Simulation summary

amorphous ternary oxide containing gallium and zinc in a mole ratio of 1 to 5, O atom (bonded to 2 Ga and 2 Zn; 3.99 Å from the defect) at interstitial H (charge -1; as a hydroxyl; nearest metals Ga at 2.4 Å, Zn at 2.5 Å, Zn at 2.5 Å, Zn at 2.6 Å and Zn at 3.0 Å) | DFT-r2SCAN (remark: not checked against measurements; a learned potential made the glass; it may ionize in a larger cell; metals trap two of the electrons, and in HSE06 such forms are almost never as stable as charge +1; includes a lasting rearrangement of the glass; without the cell's charged background, about 0.2 eV higher per unit of positive charge; with the core hole its sign may differ) | initial-state O 1s binding-energy shift (relative to its element's mean in the defect-free film) 0.48 eV | initial-state O 1s binding-energy shift (relative to the same atom without the defect) -0.24 eV
amorphous In-Ga-Zn oxide (In:Ga:Zn = 2:1:1), O atom (bonded to 1 In, 1 Ga and 2 Zn; 3.09 Å from the defect) at interstitial H (charge -1; as a hydroxyl; nearest metals In at 2.5 Å, In at 2.7 Å, Zn at 2.8 Å, Zn at 2.8 Å and In at 2.9 Å) | DFT-r2SCAN (remark: not checked against measurements; a learned potential made the glass; the structure isn't a minimum in HSE06; metals trap two of the electrons, and in HSE06 such forms are almost never as stable as charge +1; includes a lasting rearrangement of the glass; without the cell's charged background, about 0.2 eV higher per unit of positive charge; with the core hole its sign may differ) | initial-state O 1s binding-energy shift (relative to its element's mean in the defect-free film) 0.23 eV | initial-state O 1s binding-energy shift (relative to the same atom without the defect) -0.07 eV
amorphous In-Ga-Zn-O (In:Ga:Zn = 10:1:1), O atom (bonded to 4 In; 3.53 Å from the defect) at interstitial H (charge +1; as a hydroxyl; nearest metals In at 2.7 Å, In at 2.7 Å, In at 2.8 Å, In at 2.8 Å and In at 2.9 Å) | DFT-r2SCAN (remark: not checked against measurements; a learned potential made the glass; without the cell's charged background, about 0.2 eV higher per unit of positive charge; with the core hole its sign may differ) | initial-state O 1s binding-energy shift (relative to its element's mean in the defect-free film) -0.08 eV | initial-state O 1s binding-energy shift (relative to the same atom without the defect) 0.27 eV
amorphous ternary oxide containing indium and gallium in a mole ratio of 2 to 1, O atom (bonded to 2 In and 1 Ga; 3.67 Å from the defect) at an O vacancy (charge +2; the missing O was bonded to 1 In and 2 Ga; nearest metals Ga at 2.1 Å, In at 2.4 Å, Ga at 2.6 Å, In at 3.3 Å and In at 3.3 Å) | DFT-r2SCAN (remark: not checked against measurements; a learned potential made the glass; without the cell's charged background, about 0.2 eV higher per unit of positive charge; with the core hole its sign may differ) | initial-state O 1s binding-energy shift (relative to its element's mean in the defect-free film) -0.15 eV | initial-state O 1s binding-energy shift (relative to the same atom without the defect) -0.22 eV
amorphous InGaZnO4 (cooled at 270 K/ps), O atom (bonded to 2 In and 2 Ga; 2.64 Å from the defect) at an O vacancy (charge 0; the missing O was bonded to 2 In and 1 Ga; nearest metals In at 1.7 Å, In at 2.1 Å, Ga at 2.4 Å, Ga at 3.1 Å and Ga at 3.4 Å) | DFT-r2SCAN (remark: not checked against measurements; a learned potential made the glass; the structure isn't a minimum in HSE06; with the core hole its sign may differ) | initial-state O 1s binding-energy shift (relative to its element's mean in the defect-free film) 0.73 eV | initial-state O 1s binding-energy shift (relative to the same atom without the defect) 0.44 eV
amorphous In-Ga-Zn-O (In:Ga:Zn = 3:2:1), O atom (bonded to 2 In and 1 Ga; to 2 In and 2 Ga without the defect; 2.95 Å from the defect) at an O vacancy (charge +2; the missing O was bonded to 2 In and 1 Ga; nearest metals In at 2.0 Å, In at 2.4 Å, Ga at 2.6 Å, Ga at 3.0 Å and Ga at 3.4 Å) | DFT-r2SCAN (remark: not checked against measurements; a learned potential made the glass; without the cell's charged background, about 0.2 eV higher per unit of positive charge; with the core hole its sign may differ) | initial-state O 1s binding-energy shift (relative to its element's mean in the defect-free film) -0.29 eV | initial-state O 1s binding-energy shift (relative to the same atom without the defect) -0.10 eV
glassy In<sub>2</sub>O<sub>3</sub>, O atom (bonded to 4 In; 3.02 Å from the defect) at an O vacancy holding one H (charge +1; as H on metal; the missing O was bonded to 3 In; nearest metals In at 2.1 Å, In at 2.3 Å, In at 3.1 Å, In at 3.7 Å and In at 3.9 Å) | DFT-r2SCAN (remark: not checked against measurements; a learned potential made the glass; includes a lasting rearrangement of the glass; without the cell's charged background, about 0.2 eV higher per unit of positive charge; with the core hole its sign may differ) | initial-state O 1s binding-energy shift (relative to its element's mean in the defect-free film) 0.32 eV | initial-state O 1s binding-energy shift (relative to the same atom without the defect) 0.27 eV
amorphous In-Ga-Zn-O (In:Ga:Zn = 3:1:2), O atom (bonded to 2 In and 1 Ga; 1.69 Å from the defect) at interstitial H (charge -1; as a hydroxyl; nearest metals Zn at 2.3 Å, Ga at 2.4 Å, Zn at 2.7 Å, In at 2.8 Å and Ga at 2.8 Å) | DFT-r2SCAN (remark: not checked against measurements; a learned potential made the glass; it may ionize in a larger cell; metals trap two of the electrons, and in HSE06 such forms are almost never as stable as charge +1; includes a lasting rearrangement of the glass; without the cell's charged background, about 0.2 eV higher per unit of positive charge; with the core hole its sign may differ) | initial-state O 1s binding-energy shift (relative to its element's mean in the defect-free film) 0.12 eV | initial-state O 1s binding-energy shift (relative to the same atom without the defect) 0.31 eV
amorphous ternary oxide containing indium and gallium in a mole ratio of 3 to 1, O atom (bonded to 1 In and 2 Ga; 2.83 Å from the defect) at an O vacancy holding one H (charge +1; as H on metal; the missing O was bonded to 2 In and 2 Ga; nearest metals Ga at 2.0 Å, In at 2.1 Å, Ga at 2.3 Å, In at 2.7 Å and Ga at 3.3 Å) | DFT-r2SCAN (remark: not checked against measurements; a learned potential made the glass; without the cell's charged background, about 0.2 eV higher per unit of positive charge; with the core hole its sign may differ) | initial-state O 1s binding-energy shift (relative to its element's mean in the defect-free film) 0.29 eV | initial-state O 1s binding-energy shift (relative to the same atom without the defect) 0.11 eV
amorphous ternary oxide containing gallium and zinc in a mole ratio of 1 to 1, O atom (bonded to 2 Ga and 1 Zn; 2.89 Å from the defect) at an O vacancy holding two H (charge 0; as two H on metals; the missing O was bonded to 2 Ga and 2 Zn; nearest metals Ga at 1.9 Å, Zn at 2.3 Å, Zn at 2.7 Å, Zn at 3.0 Å and Ga at 3.0 Å) | DFT-r2SCAN (remark: not checked against measurements; a learned potential made the glass; with the core hole its sign may differ) | initial-state O 1s binding-energy shift (relative to its element's mean in the defect-free film) -0.26 eV | initial-state O 1s binding-energy shift (relative to the same atom without the defect) -0.31 eV
amorphous ternary oxide containing indium and zinc in a mole ratio of 1 to 1, interstitial H (charge +1) | DFT-r2SCAN (remark: not checked against measurements; a learned potential made the glass; without the cell's charged background, about 0.2 eV higher per unit of positive charge; with the core hole its sign may differ; some sites aren't minima in HSE06; most sites include a lasting rearrangement of the glass) | initial-state O 1s binding-energy shift (averaged over the O other than a hydroxyl's within 4 Å of the defect, relative to the same atoms without it, mean over 15 sites) 0.06 eV | initial-state O 1s binding-energy shift (averaged over the O other than a hydroxyl's within 4 Å of the defect, relative to the same atoms without it, lowest of 15 sites) -0.03 eV | initial-state O 1s binding-energy shift (averaged over the O other than a hydroxyl's within 4 Å of the defect, relative to the same atoms without it, highest of 15 sites) 0.21 eV
amorphous In-Ga-Zn-O (In:Ga:Zn = 1:3:6), O atom (bonded to 3 Ga; 2.83 Å from the defect) at an O vacancy holding one H (charge -1; as H on metal; the missing O was bonded to 1 Ga and 3 Zn; nearest metals Ga at 1.7 Å, Zn at 2.0 Å, Zn at 2.7 Å, Zn at 3.1 Å and Zn at 3.2 Å) | DFT-r2SCAN (remark: not checked against measurements; a learned potential made the glass; it may ionize in a larger cell; metals trap two of the electrons, and in HSE06 such forms are almost never as stable as charge +1; without the cell's charged background, about 0.2 eV higher per unit of positive charge; with the core hole its sign may differ) | initial-state O 1s binding-energy shift (relative to its element's mean in the defect-free film) 0.69 eV | initial-state O 1s binding-energy shift (relative to the same atom without the defect) -0.07 eV
amorphous In-Ga-Zn-O (In:Ga:Zn = 1:4:1), O atom (bonded to 3 Ga; 2.76 Å from the defect) at interstitial H (charge -1; as H on metal; nearest metals Ga at 1.6 Å, Ga at 2.5 Å, In at 2.7 Å, Ga at 2.9 Å and Ga at 3.4 Å) | DFT-r2SCAN (remark: not checked against measurements; a learned potential made the glass; usually not the lowest form at this charge; without the cell's charged background, about 0.2 eV higher per unit of positive charge; with the core hole its sign may differ) | initial-state O 1s binding-energy shift (relative to its element's mean in the defect-free film) -0.26 eV | initial-state O 1s binding-energy shift (relative to the same atom without the defect) -0.67 eV
amorphous In-Ga-Zn-O (In:Ga:Zn = 1:2:1), O atom (bonded to 3 In and 1 Zn; 2.92 Å from the defect) at an O vacancy holding one H (charge -1; as H on metal; the missing O was bonded to 1 In, 2 Ga and 1 Zn; nearest metals Ga at 1.8 Å, In at 2.0 Å, In at 2.2 Å, Zn at 2.5 Å and In at 3.2 Å) | DFT-r2SCAN (remark: not checked against measurements; a learned potential made the glass; the structure isn't a minimum in HSE06; metals trap two of the electrons, and in HSE06 such forms are almost never as stable as charge +1; without the cell's charged background, about 0.2 eV higher per unit of positive charge; with the core hole its sign may differ) | initial-state O 1s binding-energy shift (relative to its element's mean in the defect-free film) -0.72 eV | initial-state O 1s binding-energy shift (relative to the same atom without the defect) -0.38 eV
amorphous Ga2O3, O atom (bonded to 3 Ga; 3.31 Å from the defect) at an O vacancy holding one H (charge -1; as H on metal; the missing O was bonded to 3 Ga; nearest metals Ga at 1.8 Å, Ga at 1.9 Å, Ga at 2.4 Å, Ga at 3.3 Å and Ga at 3.6 Å) | DFT-r2SCAN (remark: not checked against measurements; a learned potential made the glass; metals trap two of the electrons, and in HSE06 such forms are almost never as stable as charge +1; without the cell's charged background, about 0.2 eV higher per unit of positive charge; with the core hole its sign may differ) | initial-state O 1s binding-energy shift (relative to its element's mean in the defect-free film) 0.47 eV | initial-state O 1s binding-energy shift (relative to the same atom without the defect) 0.22 eV
amorphous In-Ga-Zn-O (In:Ga:Zn = 4:1:1), O atom (bonded to 3 In; 3.84 Å from the defect) at an O vacancy (charge +2; the missing O was bonded to 4 In; nearest metals In at 2.2 Å, In at 2.2 Å, In at 2.7 Å, In at 3.4 Å and In at 3.7 Å) | DFT-r2SCAN (remark: not checked against measurements; a learned potential made the glass; includes a lasting rearrangement of the glass; without the cell's charged background, about 0.2 eV higher per unit of positive charge; with the core hole its sign may differ) | initial-state O 1s binding-energy shift (relative to its element's mean in the defect-free film) -0.53 eV | initial-state O 1s binding-energy shift (relative to the same atom without the defect) -0.34 eV
amorphous ternary oxide containing indium and zinc in a mole ratio of 5 to 1, O atom (bonded to 3 In; 2.79 Å from the defect) at an O vacancy holding two H (charge +2; as one H on metal and a hydroxyl; the missing O was bonded to 3 In; nearest metals In at 2.1 Å, In at 2.1 Å, In at 2.3 Å, In at 3.4 Å and In at 3.6 Å) | DFT-r2SCAN (remark: not checked against measurements; a learned potential made the glass; includes a lasting rearrangement of the glass; without the cell's charged background, about 0.2 eV higher per unit of positive charge; with the core hole its sign may differ) | initial-state O 1s binding-energy shift (relative to its element's mean in the defect-free film) 0.07 eV | initial-state O 1s binding-energy shift (relative to the same atom without the defect) 0.13 eV
amorphous In-Ga-Zn-O (In:Ga:Zn = 5:1:3), O atom (of a hydroxyl; neighbours In at 2.21 Å (which has 6 O), In at 2.25 Å (5 O), In at 2.37 Å (6 O); H at 1.000 Å; 1.0 Å from the defect) at interstitial H (charge +1; as a hydroxyl; nearest metals Zn at 2.3 Å, In at 2.6 Å, In at 2.7 Å, In at 2.8 Å and In at 2.9 Å) | DFT-r2SCAN (remark: not checked against measurements; a learned potential made the glass; without the cell's charged background, about 0.2 eV higher per unit of positive charge; with the core hole its sign may differ) | initial-state O 1s binding-energy shift (relative to its element's mean in the defect-free film) 0.41 eV | initial-state O 1s binding-energy shift (relative to the same atom without the defect) 0.60 eV
amorphous ternary oxide containing indium and zinc in a mole ratio of 1 to 2, O atom (of a hydroxyl; neighbours Zn at 2.02 Å (which has 4 O), In at 2.16 Å (5 O), In at 2.34 Å (6 O); H at 1.010 Å; 1.01 Å from the defect) at interstitial H (charge +1; as a hydroxyl; nearest metals Zn at 2.4 Å, Zn at 2.6 Å, Zn at 2.6 Å, In at 2.7 Å and In at 2.8 Å) | DFT-r2SCAN (remark: not checked against measurements; a learned potential made the glass; without the cell's charged background, about 0.2 eV higher per unit of positive charge; with the core hole its sign may differ) | initial-state O 1s binding-energy shift (relative to its element's mean in the defect-free film) 0.89 eV | initial-state O 1s binding-energy shift (relative to the same atom without the defect) 1.04 eV
amorphous ternary oxide containing gallium and zinc in a mole ratio of 5 to 1, O atom (bonded to 3 Ga; 3.03 Å from the defect) at an O vacancy (charge +2; the missing O was bonded to 4 Ga; nearest metals Ga at 1.9 Å, Ga at 2.1 Å, Ga at 2.2 Å, Ga at 2.4 Å and Ga at 3.6 Å) | DFT-r2SCAN (remark: not checked against measurements; a learned potential made the glass; without the cell's charged background, about 0.2 eV higher per unit of positive charge; with the core hole its sign may differ) | initial-state O 1s binding-energy shift (relative to its element's mean in the defect-free film) 0.85 eV | initial-state O 1s binding-energy shift (relative to the same atom without the defect) 0.38 eV
amorphous In-Ga-Zn-O (In:Ga:Zn = 1:1:4), O atom (bonded to 1 In and 3 Zn; 3.02 Å from the defect) at an O vacancy (charge 0; the missing O was bonded to 2 In and 2 Zn; nearest metals In at 1.8 Å, In at 2.2 Å, Zn at 2.4 Å, Zn at 3.0 Å and Zn at 3.4 Å) | DFT-r2SCAN (remark: not checked against measurements; a learned potential made the glass; it may ionize in a larger cell; with the core hole its sign may differ) | initial-state O 1s binding-energy shift (relative to its element's mean in the defect-free film) -0.04 eV | initial-state O 1s binding-energy shift (relative to the same atom without the defect) 0.16 eV
amorphous In-Ga-Zn-O (In:Ga:Zn = 3:1:1), O atom (neighbours In at 2.03 Å (which has 5 O), In at 2.04 Å (4 O), In at 2.15 Å (6 O); 2.81 Å from the defect) at an O vacancy holding one H (charge -1; as H on metal; the missing O was bonded to 3 In and 1 Ga; nearest metals Ga at 1.7 Å, In at 2.4 Å, In at 2.6 Å, In at 2.9 Å and In at 3.4 Å) | DFT-r2SCAN (remark: not checked against measurements; a learned potential made the glass; it may ionize in a larger cell; metals trap two of the electrons, and in HSE06 such forms are almost never as stable as charge +1; includes a lasting rearrangement of the glass; without the cell's charged background, about 0.2 eV higher per unit of positive charge; with the core hole its sign may differ) | initial-state O 1s binding-energy shift (relative to its element's mean in the defect-free film) -0.87 eV | initial-state O 1s binding-energy shift (relative to the same atom without the defect) -0.79 eV
amorphous In-Zn oxide (In:Zn = 1:3), O atom (bonded to 1 In and 3 Zn; 3.08 Å from the defect) at an O vacancy holding one H (charge +1; as H on metal; the missing O was bonded to 2 In and 2 Zn; nearest metals Zn at 1.8 Å, In at 2.2 Å, In at 2.4 Å, Zn at 2.6 Å and Zn at 3.0 Å) | DFT-r2SCAN (remark: not checked against measurements; a learned potential made the glass; without the cell's charged background, about 0.2 eV higher per unit of positive charge; with the core hole its sign may differ) | initial-state O 1s binding-energy shift (relative to its element's mean in the defect-free film) 0.17 eV | initial-state O 1s binding-energy shift (relative to the same atom without the defect) 0.19 eV
amorphous In-Ga-Zn-O (In:Ga:Zn = 4:2:3), O atom (bonded to 4 In; 3.00 Å from the defect) at interstitial H (charge +1; as a hydroxyl; nearest metals In at 2.7 Å, Ga at 2.7 Å, In at 2.8 Å, In at 2.8 Å and Ga at 3.2 Å) | DFT-r2SCAN (remark: not checked against measurements; a learned potential made the glass; without the cell's charged background, about 0.2 eV higher per unit of positive charge; with the core hole its sign may differ) | initial-state O 1s binding-energy shift (relative to its element's mean in the defect-free film) 0.35 eV | initial-state O 1s binding-energy shift (relative to the same atom without the defect) 0.01 eV
amorphous In-Ga-Zn-O (In:Ga:Zn = 5:1:6), O atom (neighbours Zn at 2.05 Å (which has 5 O), In at 2.12 Å (5 O), In at 2.17 Å (5 O), Zn at 2.19 Å (4 O); 2.44 Å from the defect) at an O vacancy holding two H (charge 0; as two H on metals; the missing O was bonded to 1 In and 3 Zn; nearest metals Zn at 1.9 Å, Zn at 1.9 Å, In at 2.1 Å, Zn at 2.2 Å and In at 3.6 Å) | DFT-r2SCAN (remark: not checked against measurements; a learned potential made the glass; with the core hole its sign may differ) | initial-state O 1s binding-energy shift (relative to its element's mean in the defect-free film) 0.09 eV | initial-state O 1s binding-energy shift (relative to the same atom without the defect) 0.45 eV
amorphous In-Ga oxide (In:Ga = 1:1), O atom (bonded to 2 In and 1 Ga; 2.77 Å from the defect) at interstitial H (charge -1; as H on metal; nearest metals Ga at 1.6 Å, Ga at 2.5 Å, Ga at 2.5 Å, In at 2.9 Å and Ga at 3.2 Å) | DFT-r2SCAN (remark: not checked against measurements; a learned potential made the glass; usually not the lowest form at this charge; without the cell's charged background, about 0.2 eV higher per unit of positive charge; with the core hole its sign may differ) | initial-state O 1s binding-energy shift (relative to its element's mean in the defect-free film) -0.23 eV | initial-state O 1s binding-energy shift (relative to the same atom without the defect) 0.00 eV
amorphous ternary oxide containing indium and gallium in a mole ratio of 1 to 2, O atom (neighbours Ga at 1.85 Å (which has 4 O), Ga at 1.90 Å (3 O), Ga at 1.93 Å (4 O); 2.2 Å from the defect) at an O vacancy (charge 0; the missing O was bonded to 4 Ga; nearest metals Ga at 1.8 Å, Ga at 2.1 Å, Ga at 2.3 Å, Ga at 2.3 Å and Ga at 3.2 Å) | DFT-r2SCAN (remark: not checked against measurements; a learned potential made the glass; with the core hole its sign may differ) | initial-state O 1s binding-energy shift (relative to its element's mean in the defect-free film) 0.53 eV | initial-state O 1s binding-energy shift (relative to the same atom without the defect) 0.70 eV
amorphous In-Ga-Zn-O (In:Ga:Zn = 2:2:1), O atom (bonded to 2 Ga and 2 Zn; 2.52 Å from the defect) at interstitial H (charge -1; as H on metal; nearest metals Ga at 1.7 Å, Zn at 1.8 Å, Zn at 2.7 Å, Ga at 3.0 Å and Ga at 3.1 Å) | DFT-r2SCAN (remark: not checked against measurements; a learned potential made the glass; usually not the lowest form at this charge; without the cell's charged background, about 0.2 eV higher per unit of positive charge; with the core hole its sign may differ) | initial-state O 1s binding-energy shift (relative to its element's mean in the defect-free film) 0.88 eV | initial-state O 1s binding-energy shift (relative to the same atom without the defect) -0.29 eV
amorphous In-Ga-Zn-O (In:Ga:Zn = 1:1:2), O atom (bonded to 2 In, 1 Ga and 1 Zn; to 1 In, 1 Ga and 1 Zn without the defect; 3.69 Å from the defect) at an O vacancy (charge +2; the missing O was bonded to 1 In, 1 Ga and 2 Zn; nearest metals Zn at 2.4 Å, Zn at 2.4 Å, Ga at 2.6 Å, Zn at 3.3 Å and Ga at 3.4 Å) | DFT-r2SCAN (remark: not checked against measurements; a learned potential made the glass; includes a lasting rearrangement of the glass; without the cell's charged background, about 0.2 eV higher per unit of positive charge; with the core hole its sign may differ) | initial-state O 1s binding-energy shift (relative to its element's mean in the defect-free film) -0.32 eV | initial-state O 1s binding-energy shift (relative to the same atom without the defect) -0.06 eV